When PaCo5P2 (space group Immm) is calculated with r²SCAN, the net magnetic moment μ is 0.11 μ_B/atom.

We ran r2SCAN+U on Cu1 Eu2 O14 S2 Te2 (space group P-1, no. 2) and found that its net magnetic moment μ is 0.62 μ_B/atom.